First-principles data

Crystal & Symmetry & Theory & Energy of formation [eV/atom] \\
\hline
AgAuNi4Sn4 & Pm & DFT (LDA) & -0.23 \\